{"formula": "thallium calcium chloride", "sg": "Pnma", "experiment": "TlCaCl3 (phase not stated): density = 3.77 g/cm³", "xc": "r2SCAN+rVV10", "mass per unit volume [g/cm3]": 4.10, "E_compound − E_competing phases [meV/atom]": 8, "cohesive energy [eV per atom]": 3.88}
{"formula": "HfSn15O32", "sg": "Fmmm", "xc": "B3LYP", "mass per unit volume [g/cm3]": 6.90, "E_compound − E_competing phases [meV/atom]": 6}
{"formula": "K2SiSe3", "sg": "P-1", "xc": "r2SCAN+rVV10", "mass per unit volume [g/cm3]": 3.17, "E_compound − E_competing phases [meV/atom]": -19, "cohesive energy [eV per atom]": 3.59}
{"formula": "As2Te2Se", "sg": "R-3m", "xc": "rev-vdW-DF2", "mass per unit volume [g/cm3]": 6.03, "E_compound − E_competing phases [meV/atom]": -15}
{"formula": "ZnBe3Te4", "sg": "P-43m", "xc": "r²SCAN", "mass per unit volume [g/cm3]": 5.19, "E_compound − E_competing phases [meV/atom]": 17, "cohesive energy [eV per atom]": 3.22}
{"formula": "alpha-diiron trioxide", "sg": "R-3c", "experiment": "density = 5.24 g/cm³ (hexagonal), cohesive energy = 4.97 eV per atom", "xc": "r²SCAN", "mass per unit volume [g/cm3]": 5.32, "E_compound − E_competing phases [meV/atom]": -80, "cohesive energy [eV per atom]": 5.26}
{"formula": "LiHf3N4", "sg": "I4/mmm", "xc": "r²SCAN", "mass per unit volume [g/cm3]": 11.17, "E_compound − E_competing phases [meV/atom]": 13, "cohesive energy [eV per atom]": 6.79, "DOS at EF [per eV per atom]": 0.13}
{"formula": "Pd5S2", "sg": "C2/c", "xc": "r2SCAN+rVV10", "mass per unit volume [g/cm3]": 9.43, "E_compound − E_competing phases [meV/atom]": 52, "cohesive energy [eV per atom]": 4.31, "DOS at EF [per eV per atom]": 0.54}
{"formula": "CuGeSiP3", "sg": "Cm", "xc": "r²SCAN", "mass per unit volume [g/cm3]": 3.85, "E_compound − E_competing phases [meV/atom]": 7, "cohesive energy [eV per atom]": 3.97}
{"formula": "In7IrAs8S32", "sg": "I-4", "xc": "r2SCAN+rVV10", "mass per unit volume [g/cm3]": 3.62, "E_compound − E_competing phases [meV/atom]": 134, "cohesive energy [eV per atom]": 3.36}
{"formula": "Rh18Zn10GeB8", "sg": "P4/mbm", "xc": "r²SCAN", "mass per unit volume [g/cm3]": 9.87, "E_compound − E_competing phases [meV/atom]": 10, "cohesive energy [eV per atom]": 4.97, "DOS at EF [per eV per atom]": 0.25}
{"formula": "ScTi2O5", "sg": "Cmcm", "xc": "r²SCAN", "mass per unit volume [g/cm3]": 3.80, "E_compound − E_competing phases [meV/atom]": 0, "cohesive energy [eV per atom]": 6.90}
{"formula": "RhAl15Bi8As8", "sg": "C2", "xc": "r2SCAN+rVV10", "mass per unit volume [g/cm3]": 5.43, "E_compound − E_competing phases [meV/atom]": 185, "cohesive energy [eV per atom]": 3.54}
{"formula": "ErTi4N6", "sg": "Cmcm", "xc": "r²SCAN", "mass per unit volume [g/cm3]": 6.42, "E_compound − E_competing phases [meV/atom]": -31, "DOS at EF [per eV per atom]": 0.16}
{"formula": "TiCrC2", "sg": "R-3m", "xc": "GGA-PBEsol", "mass per unit volume [g/cm3]": 5.76, "E_compound − E_competing phases [meV/atom]": 112, "DOS at EF [per eV per atom]": 0.45}
{"formula": "Ga28Al3SbO48", "sg": "P1", "xc": "HSE06", "mass per unit volume [g/cm3]": 5.73}
{"formula": "NdMnO4", "sg": "I4_1/amd", "xc": "r²SCAN", "mass per unit volume [g/cm3]": 5.11, "E_compound − E_competing phases [meV/atom]": -33}
{"formula": "Y3Si5ON9", "sg": "Pbcm", "xc": "r²SCAN", "mass per unit volume [g/cm3]": 4.26, "E_compound − E_competing phases [meV/atom]": -26, "cohesive energy [eV per atom]": 6.30}
{"formula": "CuCd2AlSe4", "sg": "I-4", "xc": "r2SCAN+rVV10", "mass per unit volume [g/cm3]": 5.33, "E_compound − E_competing phases [meV/atom]": 2, "cohesive energy [eV per atom]": 3.40}
{"formula": "Ca3La2Ag3ScF18", "sg": "P3", "xc": "PBE0", "mass per unit volume [g/cm3]": 5.11, "E_compound − E_competing phases [meV/atom]": 30}
{"formula": "orthorhombic perovskite strontium molybdenum trioxide", "sg": "Imma", "experiment": "SrMoO3 (cubic perovskite, Pm-3m): density = 6.127 g/cm³ (theoretical density)", "xc": "r²SCAN", "mass per unit volume [g/cm3]": 6.09, "E_compound − E_competing phases [meV/atom]": -8, "cohesive energy [eV per atom]": 5.83, "DOS at EF [per eV per atom]": 0.30}
{"formula": "K2CuTaS4", "sg": "Fddd", "xc": "r²SCAN", "mass per unit volume [g/cm3]": 3.53, "E_compound − E_competing phases [meV/atom]": -4, "cohesive energy [eV per atom]": 4.42}
{"formula": "cubic BaCl2", "sg": "Fm-3m", "experiment": "BaCl2 (Pnma): cohesive energy = 304.6 kcal/mol, or 4.403 eV per atom; BaCl2 (orthorhombic, Pnma): density = 3.86 g/cm³ (298 K)", "xc": "r2SCAN+rVV10", "mass per unit volume [g/cm3]": 3.57, "cohesive energy [eV per atom]": 4.63}
{"formula": "Ti5CuSb3", "sg": "P6_3/mcm", "xc": "r2SCAN+rVV10", "mass per unit volume [g/cm3]": 7.12, "E_compound − E_competing phases [meV/atom]": -40, "cohesive energy [eV per atom]": 4.70, "DOS at EF [per eV per atom]": 0.52}